Calculated properties

formula; symmetry; system; functional; remark; result
MnPb2; I4/mcm; -; HSE06; not the ground state; magnetic moment 1.33 μ_B/atom
NbMn8Ru3; P3m1; -; r2SCAN; -; formation enthalpy 0.20 eV per atom
NaLiTa2O6; R3; R3 order with 50% unlike pairs; HSE06; -; relative energy taking the R3 atomic ordering with 100% unlike-species pairs as zero 141.7 meV per atom
Ti2Ir3Ni2Al3; P4mm; -; PET-OMat-S (machine-learned potential); -; "Voigt–Reuss–Hill shear modulus 81.73 GPa; polycrystalline Young's modulus (Hill) 215.1 GPa; elastic stiffness constant C11 306.0 GPa; elastic stiffness constant C12 128.2 GPa; elastic stiffness constant C13 155.7 GPa; elastic stiffness constant C33 261.6 GPa"
RaAgSF; P4/nmm; -; PBEsol; -; formation enthalpy -2.00 eV per atom
Hf3Te2; I4/mmm; +2.4% biaxial strain in the (001) plane, other dimensions held; r²SCAN+D3(BJ); -; "mean distance to the closest neighbouring atom 2.966 Å; shortest Te nearest-neighbour distance 2.962 Å; distance from Te to its farthest first-shell neighbor 2.981 Å"
Sr6TaS8; Fm-3m; -; SevenNet-0 (machine-learned potential); -; formation enthalpy -1.86 eV per atom
Pd3NiAu2; P4/mmm; spins ferromagnetic; WC; -; "electronic DOS in a window of about ±0.4 eV centered on the Fermi energy 1.005 states/eV per atom; spin polarization near the Fermi level -35.26 %; maximum spin magnetic moment on a single atom 0.864 Bohr magnetons"